Computed values

| compound | symmetry | case | measured | method | remark | result |
|---|---|---|---|---|---|---|
| In-Zn-O in the amorphous phase (In:Zn at. ratio 1:1) | - | defect-free | - | LAK on r²SCAN geometries | such values missed their lab check; a learned potential made the glass | mean size of the quadrupole coupling C_Q of ¹⁷O (mean over 4 quenched samples) 2.42 MHz; mean size of the quadrupole coupling C_Q of ¹⁷O (lowest of 4 quenched samples) 2.36 MHz; mean size of the quadrupole coupling C_Q of ¹⁷O (highest of 4 quenched samples) 2.51 MHz; scatter (1σ) of the mean size of the quadrupole coupling C_Q of ¹⁷O (over 4 quenched samples) 0.07 MHz; mean size of the quadrupole coupling C_Q of ⁶⁷Zn (mean over 4 quenched samples) 21.1 MHz; mean size of the quadrupole coupling C_Q of ⁶⁷Zn (lowest of 4 quenched samples) 19.3 MHz |
| adsorbate-free Si(001)-(2×1) | - | reaction PH3(g) → PH2* + H* (dissociative adsorption) at the two atoms of one dimer (bare Si and bare Si), lateral cell area of 2.36 nm² | - | rev-vdW-DF2//r²SCAN+rVV10 | not checked against measurements | adsorption energy before reaction (negative if bound) -1.14 eV; reaction energy (from the separated reactants to the product) -2.14 eV |
| low-cristobalite SiO2 (101) facet terminated by single silanols at 4.9/nm² | - | Si atom (in a molecule with no bond to the surface; bonded to H and 3 N) of intact adsorbed SiH(NMe2)3, surface coverage 0.61 nm⁻² | - | r²SCAN ΔSCF on r²SCAN+rVV10 geometries | its lab check passed, but had no case like this | core-level Si 2p3/2 binding energy (from the vacuum level of the adsorbate-free surface, calibrated to one measured line) 106.23 eV; core-level Si 2p3/2 binding-energy shift (relative to the substrate's own line) -2.42 eV; initial-state part of the Si 2p3/2 shift (relative to the substrate's own line) -1.95 eV; final-state (screening) part of the Si 2p3/2 shift (relative to the substrate's own line) -0.47 eV |
| clean (0001) surface of cobalt | - | C atom (in CH3; bonded to 3 H, and to 3 Co of the surface) of the adsorbed product of the step SiMe3* → SiMe2* + Me* (earlier: SiMe3(NMe2) dissociates at its bond to NMe2), surface coverage 1.19 nm⁻² | - | r²SCAN on r²SCAN+rVV10 geometries | the product may have lower forms | Bader charge of C (ground state) -0.53 e; Bader charge of C (with the core hole, counting its charge) -1.23 e; adsorbate's gain of Bader electrons with the core hole (which overstates the charge transfer) 0.70 |
| t-HfO2 (space group P42/nmc) co-doped with 6.25% Gd and 3.12% Ce on cation sites plus 1.56% compensating V_O per O site | - | stress-free, Hf29Gd2CeO63 SQS supercell, one configuration | - | DFT (PBEsol) | not checked against measurements; the tetragonal cell is distorted, and is tetragonal only on average | shortest edge of the pseudocubic cell 5.088 Å; middle edge of the pseudocubic cell 5.105 Å; longest edge of the pseudocubic cell 5.158 Å |
| 3C-SiC | F-43m, No. 216 | chromium at the silicon position, global-minimum configuration found for each charge state | - | r2SCAN meta-GGA | not checked against measurements | relaxation volume (charge 0) 2.9 Å³; slope of the formation energy with tensile biaxial strain in the (001) plane (charge 0) -55 meV/%; slope of the formation energy with tensile strain under uniaxial stress along [110] (charge 0) -29 meV/% |
| gas-phase reaction Hhfac → hfac + H | - | Hhfac: hexafluoroacetylacetone (enol), hfac: hexafluoroacetylacetonate | - | CCSD(T)//PBE0-D3(BJ) | not checked against measurements | reaction enthalpy at 298 K 414.8 kJ/mol |
| crystalline Ga(C4H10O)Cl3 (C4H10O SMILES: CCOCC) | - | molecular crystal, SG P21/c, 4 f.u./primitive cell, hypothetical packing modeled on the Al analog | - | r²SCAN+rVV10//rev-vdW-DF2 | the same calculation in rev-vdW-DF2 missed its lab check on differences between like compounds | static sublimation energy (no vibrations) 94.2 kJ/mol; sublimation enthalpy at 298 K 90.0 kJ/mol |
| third transition state in the aqueous cleavage of the Zr-O bond of Zr(OH)3-OSi(OH)3 (a cluster model of a silicate of Zr) by H3PO4 | - | 3 further explicit waters, etchant at 1 mol/L, a path on which the metal first binds the new group; at this point: Zr-O breaks | - | B3LYP-D4/C-PCM | - | Zr-O distance (bond to the leaving group) 3.181 Å; magnitude of the imaginary frequency 92 cm-1 |
| PdAl | P2_13, No. 198 | - | PdAl (phase not stated): formation enthalpy -39 kcal/mol (298 K) | RPBE//rev-vdW-DF2 | counts from a falsely ferromagnetic state of an element | formation energy -0.9 eV per atom |
| single Ge atom adsorbed on Ru(0001) | - | - | - | DFT (PBEsol) | not checked against measurements | adsorption energy from the free atom (negative if bound) -5.327 eV |
| Co(CH3CH(CH3)NCHCNCH(CH3)CH3)(iPr-dad) adsorbed on Co/Si-terminated CoSi(100) | - | iPr-dad: 1,4-diisopropyl-1,4-diazabutadiene | - | optB88-vdW//rev-vdW-DF2 | the same calculation in rev-vdW-DF2 missed its lab check | formation energy (against Co(s), CH4(g), NH3(g) and H2(g)) 11.63 eV |
| Hf0.5Zr0.5O2 with the monoclinic P21/c structure and dual cation substitution by Al (6.25%) and W (3.12%) | - | stress-free, Zr15Hf14Al2WO64 SQS supercell, one configuration | - | r²SCAN+rVV10 | not checked against measurements | shortest edge of the pseudocubic cell 5.091 Å; middle edge of the pseudocubic cell 5.147 Å; longest edge of the pseudocubic cell 5.301 Å |
| fluorinated monoclinic HfO2(-111), with 18.3 F per nm² | - | C atom (bonded to 2 O and C) of intact adsorbed acetic acid, coverage 0.76 per nm² | - | HSE06 ΔSCF on r²SCAN+rVV10 geometries | its lab check passed, but had no case like this; the surface is metastable, as it has a lower form; a bond of the surface opens; less sure, as electrons probably drifted into a level that the hole pulls down | core-level C 1s binding energy (from the vacuum level of the adsorbate-free surface, calibrated to one measured line) 296.69 eV |
| interstitial H at the Σ7 (321)[-111] symmetric tilt grain boundary in CsCl-type NiAl | - | area per solute atom of 0.92 nm² | - | DFT (PBEsol) | not checked against measurements | segregation energy from an interstitial site in bulk NiAl (negative if bound) (most stable site) -0.51 eV |
| InP(110) surface without adsorbates | - | reaction Te (adatom) + P (top layer) → Te (top layer) + P (adatom) (an adatom's exchange into the top layer), lateral cell area of 1.47 nm² | - | RPBE//r²SCAN+rVV10 | not checked against measurements | reaction energy 0.51 eV; reaction energy (to the product, at the best site found) 0.42 eV |
| rock-salt MgO | - | boron at the magnesium position, global-minimum configuration found for each charge state | - | DD-r²SCAN | not checked against measurements | relaxation volume (charge 0) 2.1 Å³ |
| AlSb | F-43m | In on Al's site, neutral | - | HSE06 hybrid DFT | its small supercell probably lowers the symmetry | on-site force constant of In (in any direction) 7.9 eV/Å² |
| Al2O3/Al0.25Ga0.75N(0001) | - | O atom (bonded to 3 Al at 1.82 to 1.91 Å; 5.2 Å from the defect's centre; 1.4 Å into the amorphous Al2O3 from the interface at the N face (000-1) of Al0.25Ga0.75N) at an O vacancy (charge +2; 2.9 Å into the amorphous Al2O3 from the interface at the N face (000-1) of Al0.25Ga0.75N) in a stack | - | HSE06 ΔSCF | atoms' shifts narrowly missed their lab check; one small model of the interface; the glass has partly ordered; includes a wider rearrangement of the stack; atoms move off their sites | core-level O 1s binding-energy shift (relative to the mean line inside the amorphous Al2O3 without the defect) 1.58 eV |
| chlorine incorporated in place of oxygen in an amorphous In-Zn-O network (In-to-Zn ratio of 2 to 1) | - | fourfold oxygen site, In–O bonds of 2.05, 2.10, 2.20 and 2.34 Å before substitution, ε_F at the CBM, ½Cl2 and ½O2 as references | - | HISS | a learned potential made the glass; not checked against measurements; one site in one model; includes a lasting rearrangement of the glass | formation energy (charge +1) 1.24 eV; formation energy (charge -1) 4.11 eV |
| hfac ligand transfer from SiH2OC(CF3)(CHC(CF3)(O))* to the Ir(111) surface to give SiH2* | - | hfac: hexafluoroacetylacetonate | - | harmonic transition-state theory on r²SCAN+rVV10//rev-vdW-DF2 | the same calculation in rev-vdW-DF2 missed its lab check on barriers; a pose with a barely broken bond is lower; further bonds break past the saddle | log10 of the forward rate constant in s⁻¹ (200 °C) 5.6; log10 of the forward rate constant in s⁻¹ (300 °C) 6.9; log10 of the forward rate constant in s⁻¹ (400 °C) 7.9 |
| amorphous InGaZnO4 (cooled at 3 K/ps) | - | O atom (bonded to 1 In, 1 Ga and 2 Zn; 3.25 Å from the defect) at an O vacancy (charge 0; the missing O was bonded to 2 Ga and 2 Zn; nearest metals Ga at 1.5 Å, Zn at 1.8 Å, Zn at 1.9 Å, Ga at 2.4 Å and Zn at 3.5 Å) | - | r2SCAN meta-GGA | such values missed their lab check; a learned potential made the glass | quadrupole coupling C_Q of ¹⁷O -2.36 MHz; field-gradient asymmetry η 0.82 |
| CHC adspecies on the Si termination of NiSi2(111) | - | - | - | r²SCAN+rVV10//rev-vdW-DF2 | the same calculation in rev-vdW-DF2 missed its lab check | formation energy (against CH4(g) and H2(g)) 4.08 eV |
| gas-phase reaction Sn(NEtMe)2 → SnH(NEtMe) + MeN=CHMe | - | - | - | ωB97M(2)//PBE0-D3(BJ) | not checked against measurements | activation enthalpy at 298 K (one step) 135.8 kJ/mol |